Task: estimate the r2SCAN+rVV10 result for ZrO(CO3) (space group P21/m).
Answer: heat of formation -2.5 eV/atom

Q: What does r²SCAN give for Ba2NiAlN3 (space group Pca21)?
A: The heat of formation is -0.9 eV/atom.

Q: What does r²SCAN give for hexagonal BeOsKH$_{7}$ (space group P6$_{3}$mc)?
A: The heat of formation is -0.1 eV/atom.

Task: estimate the r2SCAN+U result for ilmenite-type CuVO3 (space group R-3).
Answer: heat of formation -1.8 eV/atom

Task: estimate the r2SCAN+rVV10 result for Sb2SiS5 (space group P21/c).
Answer: heat of formation -0.4 eV/atom

Q: What does r2SCAN+rVV10 give for Mo5P3 (space group P63/m)?
A: The heat of formation is -0.4 eV/atom.

Task: estimate the r2SCAN+U result for monoclinic Cu$_{3}$O$_{4}$ (space group P2$_{1}$/c).
Answer: heat of formation -0.6 eV/atom

Task: estimate the r2SCAN+rVV10 result for Fe4GaSb (space group P3m1).
Answer: heat of formation 0.1 eV/atom

Q: What does r²SCAN give for hexagonal Ga$_{3}$Ni$_{6}$VTa$_{2}$ (space group P6$_{3}$/mmc)?
A: The heat of formation is -0.4 eV/atom.

Task: estimate the r²SCAN result for hexagonal Ru$_{2}$FeB (space group P6$_{3}$/mmc).
Answer: heat of formation -0.1 eV/atom

Q: What does r2SCAN+rVV10 give for triclinic Cu$_{4}$BiO$_{3}$ (space group P$\bar{1}$)?
A: The heat of formation is -0.7 eV/atom.

Q: What does r2SCAN+rVV10 give for orthorhombic InZn$_{2}$PTe$_{2}$ (space group Imm2)?
A: The heat of formation is -0.5 eV/atom.

Task: estimate the r2SCAN+rVV10 result for InSb (space group R-3m).
Answer: heat of formation -0.1 eV/atom
Experimentally, InSb (zincblende, F-43m) has a formation enthalpy of -29.3 kJ/mol (298 K).

Q: What does r²SCAN give for orthorhombic TiZnN$_{2}$ (space group Pmc2$_{1}$) (without spin polarization)?
A: The heat of formation is -1.1 eV/atom.

Q: What does r2SCAN+rVV10 give for Ho2CrO2S4 (space group P-1)?
A: The heat of formation is -2.2 eV/atom.

Task: estimate the r2SCAN+rVV10 result for orthorhombic HgAuSrNaAs$_{2}$ (space group Pmma).
Answer: heat of formation -0.7 eV/atom

Task: estimate the r²SCAN result for Nb7C2 (space group I4/mmm).
Answer: heat of formation -0.3 eV/atom

Q: What does r2SCAN+rVV10 give for SnVO3F (space group P21/c)?
A: The heat of formation is -2.5 eV/atom.

Q: What does r2SCAN+U give for monoclinic V$_{2}$TiO$_{5}$ (space group Cc)?
A: The heat of formation is -2.8 eV/atom.

Task: estimate the r2SCAN+rVV10 result for monoclinic Ge$_{3}$As$_{6}$S (space group P2$_{1}$/c).
Answer: heat of formation -0.1 eV/atom

Task: estimate the r2SCAN+U result for monoclinic CuO$_{2}$ (space group C2/c).
Answer: heat of formation -0.4 eV/atom

Q: What does r2SCAN+rVV10 give for Ag3SbO3 (space group P-31m)?
A: The heat of formation is -0.8 eV/atom.

Q: What does r2SCAN+rVV10 give for Sc2Te3 (space group R-3)?
A: The heat of formation is -1.4 eV/atom.

Q: What does r2SCAN+rVV10 give for triclinic Sc$_{4}$Ge$_{4}$NO$_{2}$F$_{27}$ (space group P1)?
A: The heat of formation is -3.1 eV/atom.

Q: What does r²SCAN give for tetragonal Sn$_{3}$Sc$_{2}$Ba (space group I4/mmm)?
A: The heat of formation is -0.5 eV/atom.

Q: What does r2SCAN+rVV10 give for monoclinic Co$_{2}$LaAs$_{3}$ (space group P2$_{1}$)?
A: The heat of formation is -0.7 eV/atom.

Q: What does r²SCAN give for GdV (space group P4/nmm)?
A: The heat of formation is 0.2 eV/atom.

Q: What does r2SCAN+rVV10 give for tetragonal Y$_{3}$GeTaCl$_{5}$ (space group I$\bar{4}$m2)?
A: The heat of formation is -1.7 eV/atom.

Task: estimate the r²SCAN result for rhombohedral GaCuO$_{3}$ (space group R$\bar{3}$m).
Answer: heat of formation -1.2 eV/atom

Task: estimate the r2SCAN+rVV10 result for orthorhombic SiB$_{2}$O$_{5}$ (space group C222$_{1}$) (without spin polarization).
Answer: heat of formation -2.7 eV/atom

Q: What does r2SCAN+U give for tetragonal ScMnMgO$_{4}$ (space group P4/nmm)?
A: The heat of formation is -2.8 eV/atom.

Q: What does r²SCAN give for monoclinic Pt$_{3}$CaP$_{2}$F$_{2}$ (space group C2/m)?
A: The heat of formation is -1.8 eV/atom.